Within rev-vdW-DF2, an ordered monolayer of the phosphonic acid C12H24F3O3P (R-PO(OH)2 → RPO3H* + ½ H2, R = 12,12,12-trifluorododecyl) on Ni(111) (clean surface) (remark: not checked against measurements; a small difference, which magnifies errors) is found to have an incremental reaction energy per added molecule (3.21 → 3.85 nm⁻², negative if exothermic) of -1.6 eV and an incremental reaction energy per added molecule (3.85 → 4.81 nm⁻², negative if exothermic) of -2.5 eV.

the aqueous cleavage of the Si-Si bond of SiH(OSiH3)(SiH3)-SiH3 (a cluster model of silicon's native oxide) by F⁻ with NH4⁺ (associative mechanism, 3 additional explicit waters, preformed etchant complex at 1 mol/L) was studied in LC-ωPBE-D3(BJ)/SMD//B3LYP-D4 (remark: this method missed its lab check), where its Gibbs free energy barrier at 25 °C (largest rise from the reactants or any preceding minimum) equals 91.1 kJ mol⁻¹ and its log₁₀(k<sub>TST</sub>/s⁻¹) per bond (25 °C, [preassociated etchant] = 1 M) equals -3.2.

Within LAK on r²SCAN geometries, an O atom (bonded to 2 In and 1 Ga; 2.79 Å from the defect) at interstitial H (charge -1; as H on metal; nearest metals Ga at 1.6 Å, In at 1.9 Å, Ga at 2.9 Å, Ga at 3.3 Å and In at 3.6 Å) in amorphous In-Ga oxide (In:Ga = 1:2) (remark: such values missed their lab check; a learned potential made the glass; usually not the lowest form at this charge) is found to have a ¹⁷O NMR quadrupolar coupling parameter C_Q of 5.72 MHz.

Within r²SCAN+rVV10, the band of the rock of CH3 bonded to N (the 2nd highest in wavenumber of 3 such; 3 modes per cell) at the reacting site after the step Ge-H* + Hf(NMe2)4 → Ge-Hf(NMe2)3* + HNMe2 on H-passivated Ge(111) surface with one H bonded to each top-layer Ge (in-plane cell area of 1.2 nm²) (remark: the product may have lower forms) is found to have an intensity-weighted average harmonic wavenumber of 1147 cm^-1 and a harmonic band position after H → D exchange of 922 cm^-1.

Within DD-PBE0 on HSE06 geometries, interstitial Ru in wurtzite GaN (P63mc) (charge +1, spin 1/2, about Cs symmetry, nucleus: N with 4 Ga at 1.90 to 2.07 Å and 1 Ru at 2.33 Å, 2.33 Å from the atom with the most spin) (remark: this charge is never the stable one) is found to have an isotropic hyperfine parameter A<sub>iso</sub> of ¹⁴N of 44.7 MHz, a ¹⁴N dipolar HFCC A<sub>dip</sub> (A∥ = A<sub>iso</sub> + 2A_dip) of 3.54 MHz, a ¹⁴N quadrupole coupling constant e²qQ/h of 0.69 MHz and a Voronoi atomic spin population ρ of 0.082 electrons.

the reaction IrCp(CO)2* → IrCp(CO)* + CO* on Ir(111) precovered with 5.6 NH per nm² (in-plane cell area 1.61 nm²) was studied in optB88-vdW//rev-vdW-DF2 (remark: the same calculation in rev-vdW-DF2 missed its lab check on clean surfaces' barriers; the layer rearranges into a lower form than its reference; the layer has a lower arrangement that the search missed; counts from the reactant's rearranged layer; the top may be too high, as its layer is in a higher form than the reactant's; the search may have missed a lower arrangement of the layer), where its energy barrier for the surface reaction from the adsorbed initial state equals 0.60 eV.

Within HSE, B on Si's site next to interstitial Li in alpha-quartz SiO2 (P3221) (charge -1, spin 1/2, about C1 symmetry, nucleus: B with 4 O at 1.43 to 1.50 Å and 1 Li at 2.42 Å, part of the defect, 4.84 Å from the atom with the most spin) (remark: this charge is never the stable one) is found to have a C<sub>Q</sub>(¹¹B) of -0.67 MHz, a quadrupolar asymmetry parameter η<sub>Q</sub> of 0.65 and a Voronoi atomic spin population ρ of 0.000 electrons.

Within r²SCAN, a defect pair of boron at the gallium position and zinc at the gallium position in zinc-blende gallium monoarsenide (charge -1, Cs symmetry, local vibrational mode: the 2nd highest of 3) is found to have a ¹¹B→¹⁰B isotope shift of the harmonic frequency for the defect's B atom of 22.1 cm^-1.

Within PBEsol + Kubo-Greenwood, chemical (antisite) disorder in ruthenium monoaluminide (Pm-3m) (Bragg–Williams S = 0.00 (1 perfect order, 0 complete disorder), ferromagnetic initial moments, no thermal vibrations, orientationally averaged, spin-up and spin-down channels conducting in parallel) (remark: not checked against measurements; spin mixing could raise it; a cell changed shape, which a film might not allow; it may no longer have this structure; relaxed without spin) is found to have a ρ<sub>res</sub> of 183 μΩ cm.

interstitial H in amorphous In-Sn-O with an In/Sn atomic ratio of 9/1 (N = 153 atoms, sample 3) was studied in r²SCAN + transition-state theory (remark: a learned potential made the glass; the activation energy is too high, to judge by measurements on In-Ga-Zn oxides), where its E<sub>a</sub>(D) of the defect (q = +1, 100–400 °C) equals 1.25 eV and its base-10 logarithm of the diffusivity prefactor D<sub>0</sub> in cm²/s in the +1 charge state, 100–400 °C equals -0.7.

Within HSE06 on r²SCAN geometries, an O atom (bonded to 3 Ga; 2.96 Å from the defect) at an O vacancy with one H 3.8 Å away (charge -1; as H on metal; the missing O was bonded to 2 Ga and 1 Zn; the metals nearest to the vacant site are Zn at 1.7 Å, Ga at 1.8 Å, Zn at 2.1 Å, Zn at 2.4 Å and Zn at 2.8 Å) in amorphous Ga-Zn-O with Ga:Zn = 1:2 (remark: such values missed their lab check; a learned potential made the glass; metals trap two of the electrons, and in HSE06 such forms are almost never as stable as charge +1) is found to have a ¹⁷O NMR quadrupolar coupling parameter C_Q of 6.20 MHz.

Within r²SCAN on an unrelaxed geometry taken from a crystal, gaseous Fe(hfac)2(thf)2 (from the crystal with space group Pna21, 8 formula units per primitive cell) is found to have a ΔE(S = 2 → S = 1) of 113 kJ mol⁻¹ and a ΔE(S = 2 → S = 0) of 140 kJ mol⁻¹.

The band of the rock of CH2 bonded to two C (the lower in wavenumber of 2 such; one mode per cell) at the reacting site after the step Ru(chd)(CO)3 → Ru(chd)(CO)2* + CO (chd = 1,3-cyclohexadiene) on hydroxylated α-Al2O3(0001), with 15.3 bridging OH per nm² (1.4 nm² cell) was studied in GGA-PBEsol (remark: such values missed their lab check in r2SCAN+rVV10; the product may have lower forms), where its harmonic frequency equals 781 cm^-1.

tellurium-doped GaAlAs<sub>2</sub> (P-4m2) with [Te_As] = 1.4×10²¹ cm⁻³ (6.25% of that sublattice) (ordered alloy, periodic dopants in charge state q = 0, undoped lattice parameters from r2SCAN, w/o SOC) was studied in HSE06 on r²SCAN geometries (remark: not checked against measurements), where its doped-to-undoped band velocity ratio at the Fermi surface, corrected for supercell band folding equals 0.99, its fraction of spectral weight remaining in the unfolded band at the Fermi surface (FS) equals 98 %, its contribution of tellurium orbitals to the band on the Fermi surface (FS) equals 4.1 % and its contribution of the replaced host atom to the band at the Fermi surface before doping equals 2.5 %.

An ordered monolayer of the thiol C6H5F9S (R-SH → RS* + ½ H2, R = 1H,1H,2H,2H-perfluorohexyl) on bare NiAl(110) (2.89 molecules per nm², 1 per cell) was studied in rev-vdW-DF2 (remark: not checked against measurements), where its reaction energy per molecule relative to the uncoated surface and gas-phase molecules (negative = favorable) equals -1.55 eV, its grafting energy per unit area from the vapour onto the ungrafted surface (negative = favourable) equals -4.5 eV/nm² and its work function of the surface without the monolayer equals 4.91 eV.

The reaction 1/2 Cl2(g) → Cl(surface) on initially clean InP(110) after adsorption of 4.1 Cl atoms per nm² (surface area of 1.47 nm² per cell) was studied in HSE06//r²SCAN+rVV10 (remark: r2SCAN+rVV10 missed its lab check on metals; a rebuilt layer, which a real surface needn't reach), where its mean ΔE<sub>rxn</sub> from 2.7 nm⁻² up to this coverage equals -1.73 eV.

Within LAK with a full core hole on r²SCAN geometries, an O atom (neighbours Ga at 1.88 Å (which has 5 O), Ga at 1.88 Å (4 O), Ga at 1.97 Å (5 O)) in amorphous Ga-Zn-O with Ga:Zn = 5:1 (defect-free, melt-quenched sample 1, broadened by 1 eV, energy scale aligned to the experimental peak of ZnO) (remark: such values missed their lab check; a learned potential made the glass) is found to have an O K-edge absorption onset at a cross section of 0.25 Mb of 532.90 eV, a center of gravity of the O K-edge absorption from 528 to 548 eV of 538.68 eV, an O K-edge XANES peak energy (peak 1 of 3) of 534.5 eV, a position of the 2nd of 3 oxygen K-edge absorption peaks of 536.7 eV and an oxygen K-edge NEXAFS peak position (3rd peak out of 3) of 542.3 eV.

Within rev-vdW-DF2, the CC(O)CHC(CF<sub>2</sub>)O* → CCCHC(CF<sub>2</sub>)O* + O* step on the (101) face of Al/Cu-terminated θ-CuAl<sub>2</sub> is found to have a breaking C-O bond distance at the TS of 1.97 Å, an abs(ν<sub>imag</sub>) at the TS, rigid slab of 373 cm^-1, a net Bader charge of the adsorbate at the transition state of -3.88 e and a zero-point energy contribution to the forward activation barrier of -0.05 eV.

Within r²SCAN, F on S's site next to interstitial H in 2H-MoS2 (P63/mmc) (2H polytype, at the measured lattice, charge -1, Cs symmetry, local vibrational mode: the 3rd highest of 4) is found to have a harmonic vibrational frequency of 872 cm^-1 and a harmonic vibrational frequency of the deuterated defect (H → D) of 626 cm^-1.

Within rev-vdW-DF2 on r²SCAN+rVV10 geometries, one NH3 molecule in a-SiOₓ (x = 1.5, Si<sub>44</sub>O<sub>66</sub> model) (remark: not checked against measurements; the glass is a bond-switching model) is found to have an incorporation energy at the lowest-energy site (relative to the isolated gas species, negative if bound, median of 5 supercells) of -0.61 eV.

An O atom (bonded to 1 Ga and 3 Zn; 3.61 Å from the defect) at interstitial H (charge +1; as a hydroxyl; nearest metals Zn at 2.3 Å, Zn at 2.4 Å, Zn at 2.4 Å, Zn at 2.6 Å and Ga at 3.6 Å) in amorphous Ga-Zn-O with Ga:Zn = 1:1 was studied in LAK on r²SCAN geometries (remark: such values missed their lab check; a learned potential made the glass), where its ¹⁷O NMR quadrupolar coupling parameter C_Q equals 3.12 MHz.

an adatom of Ni on free-standing monolayer arsenene (buckled honeycomb) was studied in r²SCAN+rVV10, where its stable charge state at midgap Fermi level equals 0.00 e.

Si–Si bond rupture in aqueous medium with HF<sub>2</sub>⁻ as the etching species (silicon represented by the cluster Si(SiH<sub>3</sub>)F<sub>2</sub>–SiH<sub>3</sub>) (with 1 additional explicit H₂O, etchant 1 mol/L, alternative associative mechanism, not the lowest-barrier path found) was studied in PBE0-D3(BJ)/SMD//B3LYP-D4 (remark: this method missed its lab check; rough, as a constrained structure stands in for a saddle; with so few waters the barrier may be far off), where its Gibbs free energy barrier at 25 °C (largest rise from the reactants or any preceding minimum) equals 62.0 kJ mol⁻¹.

a short-circuited W(110)/ZrO<sub>2</sub>(001)/W(110) capacitor with a polar Pca2_1 film (N = 8 cation planes, bcc W electrodes strained to the film lattice, abrupt monodomain model, P from the cubic (Fm-3m) fluorite reference, top interface modified by −1/2 O and +1/2 N per outermost cation, P toward the top interface) was studied in r²SCAN+rVV10 (remark: not checked against measurements), where its P<sub>⊥</sub> (E = 0, mid-film structure, vs. cubic fluorite) equals 51.0 μC/cm², its D (mid-film) equals 50.5 μC/cm², its out-of-plane strain ε<sub>33</sub> at the film's midplane (reference: bulk at the same in-plane lattice) equals 0.0 % and its mean out-of-plane polar shift between the cation and anion sublattices in the bulk equals 0.29 Å.